r2SCAN on r2SCAN+rVV10 geometries predicts that a C atom (in C3H9NSi; bonded to 3 H and N; one of 2 alike) of the adsorbed product of the step O-SiMe2(NMe2)* + H → O-SiMe(NMe2)* + CH4 (earlier: SiMe2(NMe2)2 binds at O-H and loses NMe2 as HNMe2) on α-cristobalite SiO2(101) surface with 4.9 single silanol groups per nm² (θ = 0.61 nm⁻²) (remark: the product may have lower forms) has a Bader atomic charge q(C) in the electronic ground state of 0.32 e, a Bader charge of C with the core hole (hole charge included) of -0.79 e, a Bader electron gain ΔN of the adsorbate in response to core ionization (overestimates the transferred charge) of 0.08 and a difference between the highest and lowest initial-state C 1s shifts of like atoms of 0.32 eV.
r2SCAN on r2SCAN+rVV10 geometries predicts that a C atom (bonded to 2 C and S, and to W of the surface) of intact adsorbed PhSH on bare W(110) (coverage 0.88 per nm²) (remark: at best metastable, as a reacted form is lower) has a Bader atomic charge q(C) in the electronic ground state of -0.35 e, a Bader charge of C with the core hole (hole charge included) of -1.23 e and a Bader electron gain ΔN of the adsorbate in response to core ionization (overestimates the transferred charge) of 0.96.
r2SCAN on r2SCAN+rVV10 geometries predicts that a C atom (bonded to O and 2 C) of intact adsorbed acetylacetone (enol) on bare monoclinic HfO2(-111) (coverage 0.76 per nm²) (remark: at best metastable, as a reacted form is lower) has a Bader atomic charge q(C) in the electronic ground state of 0.59 e, a Bader charge of C with the core hole (hole charge included) of -0.50 e and a Bader electron gain ΔN of the adsorbate in response to core ionization (overestimates the transferred charge) of 0.28.
r2SCAN on r2SCAN+rVV10 geometries predicts that a C atom (in C9H17N2O3Zr; bonded to H, 2 C and Zr; C-C 1.41 to 1.52 Å, C-Zr 2.50 Å; one of 2 alike) of the adsorbed product of the step O-Zr(C5H5)(NMe2)2* + O3 → O-Zr(NMe2)2(C5H5O3)* (earlier: ZrCp(NMe2)3 binds at O-H and loses NMe2 as HNMe2) on hydroxylated monoclinic ZrO2(-111), with 4.5 bridging OH per nm² (coverage 0.75 per nm²) (remark: the product may have lower forms) has a Bader atomic charge q(C) in the electronic ground state of -0.19 e, a Bader charge of C with the core hole (hole charge included) of -1.22 e, a Bader electron gain ΔN of the adsorbate in response to core ionization (overestimates the transferred charge) of 0.20 and a difference between the highest and lowest initial-state C 1s shifts of like atoms of 0.15 eV.
r2SCAN on r2SCAN+rVV10 geometries predicts that a C atom (bonded to H, C and N, and to Ru of the surface; one of 2 alike) of intact adsorbed 1,3-dimethylimidazol-2-ylidene on Ru(0001) surface with a 1/4 ML p(2×2) oxygen adlayer in hcp hollow sites (θ = 0.99 nm⁻²) (remark: a bond of the surface opens) has a Bader atomic charge q(C) in the electronic ground state of 0.20 e, a Bader charge of C with the core hole (hole charge included) of -0.80 e and a Bader electron gain ΔN of the adsorbate in response to core ionization (overestimates the transferred charge) of 0.84.
r2SCAN on r2SCAN+rVV10 geometries predicts that a C atom (in CO; bonded to O, and to N of the surface) of reacted CO (turned into CNO (with N from the slab, on Ta)) on clean cubic TaN(100) in a distorted geometry (θ = 0.65 nm⁻²) (remark: the thin slab distorts; the surface is metastable, as it has a lower form; includes a rearrangement of the slab; other products may be lower) has a Bader atomic charge q(C) in the electronic ground state of 1.85 e, a Bader charge of C with the core hole (hole charge included) of 0.21 e and a Bader electron gain ΔN of the adsorbate in response to core ionization (overestimates the transferred charge) of 1.97.
r2SCAN on r2SCAN+rVV10 geometries gives a C atom (in C5H4; bonded to H and 2 C, and to 2 Mo of the surface; one of 2 alike) of the adsorbed product of the step C5H5* → C5H4* + H* (earlier: Cp is adsorbed alone) on bare Mo(110) (coverage 0.89 per nm²) (remark: the product may have lower forms) a Bader atomic charge q(C) in the electronic ground state of -0.32 e, a Bader charge of C with the core hole (hole charge included) of -1.28 e and a Bader electron gain ΔN of the adsorbate in response to core ionization (overestimates the transferred charge) of 0.78.
r2SCAN on r2SCAN+rVV10 geometries predicts that a C atom (in C6H16N, which has no bond to the surface; bonded to 2 H, N and C; one of 3 alike) of reacted NEt3 (turned into C6H16N (with H from the slab, with no bond to the surface)) on TiN(111), with a full layer of O in the places of the next N, and H on one O in three (coverage 1.08 per nm²) (remark: an idealized termination; other products may be lower) has a Bader atomic charge q(C) in the electronic ground state of 0.26 e.
r2SCAN on r2SCAN+rVV10 geometries gives a C atom (bonded to 2 H, O and C; one of 4 alike) of intact adsorbed Si(OEt)4 on clean (0001) face of Al2O3 in the alpha phase (θ = 0.73 nm⁻²) a Bader atomic charge q(C) in the electronic ground state of 0.54 e, a Bader charge of C with the core hole (hole charge included) of -0.58 e, a Bader electron gain ΔN of the adsorbate in response to core ionization (overestimates the transferred charge) of 0.09 and a difference between the highest and lowest initial-state C 1s shifts of like atoms of 0.45 eV.
r²SCAN gives an added carbon atom in amorphous Ta36Si14N50 (in one cell, at the most stable site, with nearby atoms Si 1.91, Ta 2.09, Ta 2.25, Ta 2.29, Ta 2.30 Å away) (remark: a learned potential made the glass) a net Bader charge of the carbon atom of -1.99 e, an approximate partial volume of C of 9.4 Å^3 and a largest displacement of any host atom (here Si) of 1.11 Å.
r2SCAN on r2SCAN+rVV10 geometries predicts that a C atom (in C5H9O2; bonded to 2 C and O) of reacted acetylacetone (enol) (turned into C5H9O2 (with H from the slab, on Si)) on Si(100)-(2×1), with one H on each dimer atom (coverage 0.85 per nm²) (remark: other products may be lower) has a Bader atomic charge q(C) in the electronic ground state of 0.48 e, a Bader charge of C with the core hole (hole charge included) of -0.60 e and a Bader electron gain ΔN of the adsorbate in response to core ionization (overestimates the transferred charge) of 0.12.
r2SCAN on r2SCAN+rVV10 geometries gives a C atom (in C2H6Al; bonded to 3 H and Al; one of 2 alike) of the adsorbed product of the step O-H* + AlMe3 → O-AlMe2* + CH4 on non-crystalline InGaZnO4 carrying 6.9 OH per nm² of surface (θ = 0.86 nm⁻²) (remark: one small patch, and a learned potential made the glass; the surface is metastable, as it has a lower form; the product may have lower forms) a Bader atomic charge q(C) in the electronic ground state of -0.74 e, a Bader charge of C with the core hole (hole charge included) of -1.32 e, a Bader electron gain ΔN of the adsorbate in response to core ionization (overestimates the transferred charge) of 0.10 and a difference between the highest and lowest initial-state C 1s shifts of like atoms of 0.14 eV.
r2SCAN on r2SCAN+rVV10 geometries gives a C atom (bonded to H and 2 C; one of 5 alike) of intact adsorbed aniline on bare NiAl(110) (coverage 1.08 per nm²) a Bader atomic charge q(C) in the electronic ground state of 0.00 e, a Bader charge of C with the core hole (hole charge included) of -1.27 e, a Bader electron gain ΔN of the adsorbate in response to core ionization (overestimates the transferred charge) of 0.68 and a difference between the highest and lowest initial-state C 1s shifts of like atoms of 0.19 eV.
r2SCAN on r2SCAN+rVV10 geometries gives a C atom (bonded to H and 2 N; C-N 1.33 to 1.35 Å) of intact adsorbed 1,2,4-triazole on bare Cu(111) (coverage 1.14 per nm²) a Bader atomic charge q(C) in the electronic ground state of 1.06 e, a Bader charge of C with the core hole (hole charge included) of -0.26 e and a Bader electron gain ΔN of the adsorbate in response to core ionization (overestimates the transferred charge) of 0.70.
r2SCAN on r2SCAN+rVV10 geometries predicts that a C atom (in C2H5S; bonded to 3 H and C) of the adsorbed product of the step EtSH → SEt* + H* (EtSH dissociates at a bond to H) on pristine cobalt (0001) substrate (θ = 1.19 nm⁻²) (remark: the product may have lower forms; the hole is probably overscreened in this small cell) has a Bader charge of C with the core hole (hole charge included) of -1.11 e and a Bader electron gain ΔN of the adsorbate in response to core ionization (overestimates the transferred charge) of 0.49.
r²SCAN predicts that the bound vacancy–carbon pair in cubic tantalum (Ta) (space group Im-3m) (C coordinated by 6 Ta) has a C Bader charge of -1.93 e and a Bader atomic volume of carbon of 10.7 Å^3.
r2SCAN on r2SCAN+rVV10 geometries predicts that a C atom (in C3H9Si; bonded to 3 H and Si; one of 3 alike) of the adsorbed product of the step SiMe3(NMe2) → SiMe3* + NMe2* on clean (110)-oriented InP surface (θ = 0.68 nm⁻²) (remark: the product may have lower forms) has a Bader atomic charge q(C) in the electronic ground state of -0.67 e, a Bader charge of C with the core hole (hole charge included) of -1.40 e, a Bader electron gain ΔN of the adsorbate in response to core ionization (overestimates the transferred charge) of 0.21 and a difference between the highest and lowest initial-state C 1s shifts of like atoms of 0.32 eV.